Simulation summary

Task: estimate the OFR2 result for Co2PtNi (P4/mmm).
Answer: net magnetic moment μ 1.16 μ_B/atom

Q: What does WC give for BaMn2PSb (I4mm) (FM state)?
A: The net magnetic moment μ is 0.68 μ_B/atom.

Q: What does PBEsol+SOC give for TaCo2 (Fd-3m) (under biaxial strain of +1.5% in the (001) plane)?
A: The net magnetic moment μ is 0.20 μ_B/atom.

Task: estimate the DFT-PBEsol result for MgV2S4 (Fd-3m) (noncollinear tetrahedral spin configuration).
Answer: net magnetic moment μ 0.00 μ_B/atom

Q: What does DFT-PBEsol give for Fe2Pt7 (P-31m) (uniaxially strained by +0.5% along [0001])?
A: The net magnetic moment μ is 0.93 μ_B/atom.

Task: estimate the DFT-r2SCAN result for Ti2PtAl3 (P63/mmc).
Answer: net magnetic moment μ 0.42 μ_B/atom

Task: estimate the LDA (VWN) result for UCuSn (P63/mmc).
Answer: net magnetic moment μ 0.79 μ_B/atom

Q: What does BLYP give for Ti2Mn2Ir2GaSi (C222) (uud state)?
A: The net magnetic moment μ is 0.00 μ_B/atom.

Task: estimate the HLE17 result for HfVPb3S10 (P3m1).
Answer: net magnetic moment μ 0.07 μ_B/atom

Q: What does optB88-vdW give for TaCo (P4/nmm) (with the lattice vectors of TaRh)?
A: The net magnetic moment μ is 0.41 μ_B/atom.

Q: What does DFT-PBEsol give for TiV3O8 (Pm)?
A: The net magnetic moment μ is 0.25 μ_B/atom.

Q: What does r2SCAN+rVV10 give for FeS6F2 (P-1) (spins alternating (010) planes)?
A: The net magnetic moment μ is 0.00 μ_B/atom.

Q: What does MS-B86bl give for ZnV2O4 (I41/amd)?
A: The net magnetic moment μ is 0.00 μ_B/atom.

Q: What does MGGAC give for Mn2Ga2Si (P-3m1) (-2% biaxial strain in the (0001) plane)?
A: The net magnetic moment μ is 0.92 μ_B/atom.

Task: estimate the DFT-PBEsol result for Ir2Co3PtAl2 (Pmmm) (ε_biax = +1% in the (001) plane, all other strains zero).
Answer: net magnetic moment μ 0.62 μ_B/atom

Q: What does PBE0 give for Ba2LaRuO6 (R-3) (uniaxially strained by +3% along [0001])?
A: The net magnetic moment μ is 0.30 μ_B/atom.